Simulation summary

tetragonal InPd7 in I4/mmm; r2SCAN; free-carrier plasma energy without interband screening: 4.97 eV; minimum Drude plasma frequency over polarization directions: 3.99 eV; plasmonic figure of merit −ε′/ε″ at 633 nm: 0.67; solar absorptivity of the opaque material: 30 %; VLT (10 nm film): 24 %; average interband ε₂ between 800 and 2500 nm: 45
monoclinic CuLa2SbS6 in P21/c; r2SCAN; C11: 78.6 GPa; C12: 55.3 GPa; C13: 68.7 GPa; C22: 100 GPa; C23: 70.3 GPa; C33: 109 GPa
tetragonal Ba2OSe in P4/nmm; HSE06; calculated energy band gap: 3.03 eV
tetragonal Sn6ThCe in P4/mmm; r2SCAN; absolute value of the spin moment μ_S at the Ce site (SOC included): 0.93 Bohr magnetons
rhombohedral U3BiTl2O12 in R-3m; r2SCAN; total spin magnetization with SOC: 0.95 μB per formula unit
tetragonal Sn2La4O in I4/mmm; r2SCAN; V_zz at the Sn nucleus: -3.93 ×10²¹ V/m²; quadrupole asymmetry parameter for tin: 0.00; V_zz at the O nucleus: 5.40 ×10²¹ V/m²; quadrupole asymmetry parameter for oxygen: 0.00; magnitude of the O quadrupole coupling constant: 3.34 MHz; highest pure quadrupole resonance frequency of oxygen: 1.00 MHz
orthorhombic PtRuP in Pnma; r2SCAN; total DOS at the Fermi energy calculated with SOC: 0.31 per eV per atom; cohesion energy calculated with SO coupling: 5.43 eV/atom
orthorhombic MgSc3O in Pmmm; r2SCAN; real permittivity ε′ at 633 nm: -5.7; imaginary dielectric function ε_2(633 nm): 17
tetragonal Ti2Cu2Tb2Ba2O11 in P4/mmm; HSE06 (remark: 4f moments left out); max abs(m) in Cu atomic spheres: 0.68 Bohr magnetons
rhombohedral SnLu2At2 in R-3m; r2SCAN+rVV10 shifted to the HSE06 gap; calculated onset–gap separation (E_onset − E_gap): 0.71 eV; direct optical absorption onset E_onset at 10 μm⁻¹: 1.09 eV; ideal solar cell efficiency η (thickness L = 0.5 μm, direct absorption): 4.7 %
tetragonal Mg2KCsP2 in P4mm; r2SCAN with spin–orbit coupling; magnitude of the valence-band spin splitting: 0.00 meV; conduction-band spin splitting: 0.00 meV; conduction-band spin-splitting coefficient α: 0.09 eV Å
monoclinic C30H30O6S2 in C2; r2SCAN+rVV10; average atomic basin volume of carbon from Bader analysis: 10.1 Å³; average atomic basin volume of hydrogen from Bader analysis: 6.6 Å³; average atomic basin volume of oxygen from Bader analysis: 15.4 Å³; average atomic basin volume of sulfur from Bader analysis: 15.2 Å³
monoclinic CoZnTe3O8 in C2; r2SCAN+U; conduction-band effective mass: 3.60 m_e
hexagonal Nb4NiS8 in P63/mmc; r2SCAN; net magnetization: 0.085 T; P(E_F): 7 %
tetragonal GaNi2LaSi in P4/nmm; r2SCAN; average atomic basin volume of lanthanum from Bader analysis: 20.1 Å³; average atomic basin volume of nickel from Bader analysis: 15.3 Å³; average atomic basin volume of gallium from Bader analysis: 16.4 Å³; average atomic basin volume of silicon from Bader analysis: 16.3 Å³
monoclinic Mn2Ca3Li4N6 in C2/m; r2SCAN; magnitude of the Mn quadrupole coupling constant: 46.4 MHz; highest pure quadrupole resonance frequency of manganese: 13.1 MHz
orthorhombic AuAg2Sc in Pmmn; r2SCAN; atomic volume: 18.0 Å^3/atom
orthorhombic ScLi5Cl8 in Cmmm; r2SCAN; energy separation ΔE to the next valence band: 0.00 eV
Ca3LaPd8 in R3m; r2SCAN; reflectance at 450 nm: 47 %; reflectance at 550 nm: 53 %; reflectance at 633 nm: 61 %; reflectance at 650 nm: 61 %
monoclinic C17H16ClNO in P21; r2SCAN+rVV10; 2p orbital population per C atom (occupied states): 2.8; DOS-weighted average of E − E_VBM over occupied C 2p states: -4.86 eV; 1s orbital population per H atom (occupied states): 0.7; DOS-weighted average of E − E_VBM over occupied H 1s states: -5.78 eV; 2p orbital population per O atom (occupied states): 4.7; DOS-weighted average of E − E_VBM over occupied O 2p states: -3.09 eV
Ca(SH)Br in P63mc; HSE06; calculated direct band gap: 5.33 eV; calculated band-gap energy (incl. SOC): 5.27 eV
tetragonal Ru5FeSc2Si2 in P4/mbm; r2SCAN; density of states at the Fermi level: 0.59 per eV per atom
Zr3Ti4As4 in Immm; r2SCAN; Fermi-level DOS projected onto Zr 4d orbitals (per eV per Zr atom): 0.48; Fermi-level DOS projected onto Ti 3d orbitals (per eV per Ti atom): 0.94; Fermi-level DOS projected onto As 4s orbitals (per eV per As atom): 0.010; Fermi-level DOS projected onto As 4p orbitals (per eV per As atom): 0.059
monoclinic Ga4MnZnS8 in C2; r2SCAN; m_e* (7° from [001]): 0.34 m_e; conduction-band effective mass 7° off the bc-plane normal: 0.39 m_e; effective electron mass in the b direction: 0.44 m_e
Tl5PaSe5 in C2/m; r2SCAN+rVV10; atomic volume: 31.9 Å^3/atom
tetragonal In2Ti6N in I4/mmm; r2SCAN; Fermi-level DOS projected onto Ti 3d orbitals (per eV per Ti atom): 0.76; Fermi-level DOS projected onto In 5s orbitals (per eV per In atom): 0.003; Fermi-level DOS projected onto In 5p orbitals (per eV per In atom): 0.051; Fermi-level DOS projected onto N 2p orbitals (per eV per N atom): 0.057
orthorhombic AlNi6Sc5 in Immm; r2SCAN; lightness in the CIE L*a*b* color space: 66; CIE a*: 5; b* coordinate in CIELAB colour space: -3; colour coordinate C* (CIELAB): 6
tetragonal Ga2AuPtY in P4/nmm; r2SCAN; Drude plasma energy ħΩ_p: 5.16 eV; Fermi-surface rms average of v_F: 6.61 ×10⁵ m/s; ρ_0 × λ: 12.8 ×10⁻¹⁶ Ω m²; plasma frequency along the direction where it is lowest: 3.27 eV; maximum Drude plasma frequency: 5.88 eV; product of bulk resistivity and mean free path (ρ_0λ) along the optimal axis: 9.89 ×10⁻¹⁶ Ω m²
rhombohedral BaSr2P2O8 in R-3m; r2SCAN; calculated dE_g^dir/d ln V: -3.36 eV; incompressibility K: 90.7 GPa
hexagonal Ru3TbB2 in P6/mmm; r2SCAN; ε_2^inter(0.5 eV): 58; ε_2^inter(0.75 eV): 48; ε_2^inter(1 eV): 53; ε_2^inter(1.25 eV): 46; ε_2^inter(1.5 eV): 20; ε_2^inter(2 eV): 14
orthorhombic ZnPdHf4 in Cmmm; r2SCAN; V_zz at the Pd nucleus: -5.64 ×10²¹ V/m²; quadrupole asymmetry parameter for palladium: 0.09; magnitude of the Pd quadrupole coupling constant: 90.0 MHz; highest pure quadrupole resonance frequency of palladium: 27.0 MHz; V_zz at the Zn nucleus: -3.91 ×10²¹ V/m²; quadrupole asymmetry parameter for zinc: 0.18
La2RuCuZn in P21/m; r2SCAN; formation enthalpy: -0.24 eV/atom